Calculations on SnSi3 (space group P3m1, no. 156) (+1.6% biaxial strain in the (0001) plane) with PBE yield a volume of 24.6 Å^3/atom.
Calculations on double perovskite Cs2AgInBr6 (space group Fm-3m, no. 225) with PBE (remark: doubtful: the gap is so narrow that the bands may be inverted) yield a hole conductivity effective mass (directional harmonic mean) of 0.521 m0.
Calculations on W6CoPt (space group P4/mmm, no. 123) with BLYP (remark: doubtful) yield a heat of formation of 0.12 eV per atom.
With PBEsol, we obtain for WRu (space group P4/mmm, no. 123) a density of 16.27 g/cc and an avg. NN distance rNN of 2.728 angstrom.
With PBEsol, we obtain for NbV3Si3Ge (space group Pm) (on the lattice of NbTi3Si3Ge) an avg. NN distance rNN of 2.523 angstrom and an average distance from the V site to its 12 nearest neighbors of 2.787 angstrom.
Calculations on hexagonal BaVSe3 (space group P63/mmc, no. 194) (+1% biaxial strain in the (0001) plane) with PBE (remark: doubtful: the k-mesh, or the interpolation on it, may be too coarse) yield a magnetic moment per atom of 0.16 μB per atom.
With GFN1-xTB (tight binding), we obtain for Cu2ClBr (space group R-3m, no. 166) a volume of 18.2 Å^3/atom.
With WC, we obtain for Nb6AlSiC4 (space group P-6m2) a volume of 13.1 Å^3/atom.
With PBEsol, we obtain for cubic antiperovskite Ca3SnO (+1.5% biaxial strain in the (001) plane) a wavenumber of the lowest-lying optical phonon at the Brillouin zone centre (negative if imaginary) of 111.4 cm⁻¹.
Calculations on NbWMo (space group P3m1, no. 156) (-1% biaxial strain in the (0001) plane) with SCAN (remark: doubtful: the average over energy may be far from the value at the Fermi level itself, and can even change the other way) yield an average DOS within approximately ±0.2 eV of the Fermi level of 0.464 states/eV per atom.
Calculations on tetragonal PbTiO3 (space group P4mm) with PBEsol (remark: doubtful) yield a conduction-band effective mass of 0.78 m0.
With LDA, we obtain for NaAu2Cu2P4 (space group P-3m1, no. 164) a unit-cell edge length a of 3.994 angstrom, a cell length c of 11.93 angstrom, a density of 6.730 g/cc and an avg. NN distance rNN of 2.315 angstrom.
With r²SCAN, we obtain for ScCu2GaO4 (space group P-3m1, no. 164) a conduction-band effective mass of 0.50 m0.
With LAK, we obtain for Y2InGaO6 (space group R3) (at 16 GPa) (remark: doubtful) a hole conductivity effective mass (directional harmonic mean) of 2.460 m0.
With HSE06, we obtain for CePbAl2O6 (space group R32) (-2.4% biaxial strain in the (0001) plane) a calculated direct gap Eg,dir of 1.215 eV.
With PBEsol, we obtain for cubic RbZnF3 (remark: doubtful) a hole conductivity effective mass (directional harmonic mean) of 1.153 m0.